DFT results

formula & space group & system & theory & remark & result \\
\hline
SiH$_{4}$ on H-covered Ru(0001) (θ_H = 1 ML, fcc hollows) & - & molecular adsorption, coverage 0.99 nm⁻² & r2SCAN+rVV10 & - & shortest nonbonded distance from Si of the adsorbed species to Ru of the substrate surface 4.30 angstrom; largest change in Si-H bond length on adsorption 0.002 angstrom \\
the reaction CH3CH2C* → CH3CHC* + H* on Mo(321) & - & - & optB88-vdW//rev-vdW-DF2 & the same calculation in rev-vdW-DF2 missed its lab check & barrier height from the adsorbed reactant to the transition state 0.28 eV \\
OH-terminated amorphous HfO$_{2}$ (6.7 OH nm⁻²) & - & MoCl5 adsorbed on a full inhibitor layer of 3-hexyne (bound by hexyne + H* → C6H11*; 2.5 per nm²), 1.19 nm² slab cell, gas phase at 10 Pa & transition-state theory on optB88-vdW//r2SCAN+rVV10 & not checked against measurements; one patch of a glass that a learned potential made; the adsorbed precursor is ionized, so this holds only at about one per cell; with estimated vibrations & log10(equilibrium coverage) of the molecularly adsorbed species at 400 °C, as a fraction of sites and with reactions neglected -6.0 \\
SiMe3(NEt2) adsorbed on dried amorphous SiO2, with strained, exposed Si and 1.4 free OH per nm² & - & molecular adsorption, coverage 0.69 nm⁻² & r2SCAN+rVV10 & one small patch, and a learned potential made the glass; the surface is metastable, as it has a lower form & net Bader charge of the adsorbate 0.09 e; ΔE$_{vac}$ on adsorption -1.21 eV \\
a-InGaZnO$_{4}$ model prepared by cooling at 3 K/ps & - & O atom (bonded to 1 In, 1 Ga and 1 Zn at 1.87 to 2.09 Å), pristine structure from quench run 5 & HSE06 on r2SCAN geometries & such values missed their lab check; a learned potential made the glass & ¹⁷O quadrupole coupling constant (C_Q) 3.04 MHz \\
gas-phase dissociation Ga(OEt)2 → Ga(OEt) + OEt & - & - & ωB97M-V//ωB97X-D3(BJ) & not checked against measurements; a structure keeps a stray imaginary mode & 0 K bond dissociation energy 1.38 eV \\
trimolybdenum silicide (Mo$_{3}$Si) & Pm$\bar{3}$n, No. 223 & P incorporated on the Si sublattice & r²SCAN & - & Ω$_{rel}$ (supercell size: 216 sites) -1.3 Å3; nearest defect atom–Mo distance 2.72 angstrom; Bader charge of the P defect atom -1.13 e \\
zirconia (ZrO$_{2}$) & Pca2$_{1}$, No. 29 & Si incorporated on the Zr sublattice & DD-RSH-CAM & this charge state isn't settled & d$_{min}$(Si–O), q = -2 1.73 angstrom; magnitude of the Si displacement from its lattice site for defect charge -2 0.56 angstrom \\